crystal, case, theory, remark, minimum Si–Ge bond length [Å], distance from Si to its farthest bonded Ge neighbor [Å], bond length from surface Si to adsorbate Si [Å]
"Si0.5Ge0.5(100)-(2×1), with one H on each dimer atom", "surface Si atom (bonded to 3 Ge, and to Si of the adsorbate; level with the adsorbate-free surface's top heavy atom) beside the adsorbed product of the step Si-H* + SiH2(NEt2)2 → Si-SiH2(NEt2)* + HNEt2, coverage 0.82 per nm²", r2SCAN+rVV10, one random arrangement of the alloy; the product may have lower forms, 2.39, 2.45, 2.36